Simulation summary

BAl4PSb2As2 (Pm) was studied in DFT-LDA (remark: doubtful: it includes the strain energy of another functional's geometry), where its ΔE_mix vs. R3m BAl₄PSb₄ and R3m BAl₄PAs₄ equals 20.87 meV atom⁻¹.